Calculated properties

rhombohedral Mg1 O8 S2 Sr1 (R-3)
functional: HSE06
calculated direct band gap: 8.322 eV